{"formula": "RbAu3Se2", "sg": "P-3m1", "xc": "HSE06 hybrid DFT", "theoretical minimum direct band gap [eV]": 2.880}
{"formula": "KNa2As", "sg": "Fm-3m", "case": "on the lattice of KNa2Sb", "xc": "HSE12", "theoretical minimum direct band gap [eV]": 0.814}
{"formula": "Cd3Se2Te", "sg": "P3m1", "xc": "rSCAN", "theoretical minimum direct band gap [eV]": 0.526}
{"formula": "MgCd7SSe7", "sg": "P3m1", "case": "-1.5% biaxial strain in the (0001) plane, other dimensions held", "xc": "HSE06 hybrid DFT", "theoretical minimum direct band gap [eV]": 1.714, "strain energy per atom [meV/atom]": 4.763, "average in-plane normal stress (+ tensile, − compressive) [GPa]": -1.853}
{"formula": "CdHgZnS3", "sg": "Pmm2", "xc": "HSE06 hybrid DFT", "theoretical minimum direct band gap [eV]": 1.662}
{"formula": "MgAl2TiO6", "sg": "R3", "case": "-1.2% uniaxial strain along [0001]", "xc": "evGW0@PBEsol", "theoretical minimum direct band gap [eV]": 6.677}
{"formula": "SnSi3", "sg": "P-4m2", "xc": "evGW0@r2SCAN", "theoretical minimum direct band gap [eV]": 1.053}
{"formula": "Al2GeS", "sg": "I-42d", "xc": "PBE0+SOC", "theoretical minimum direct band gap [eV]": 2.775, "Hill-averaged shear modulus G_H [GPa]": 37.36, "Hill-averaged Young's modulus [GPa]": 94.91, "C11 [GPa]": 98.84, "C12 [GPa]": 56.28, "C13 [GPa]": 50.12}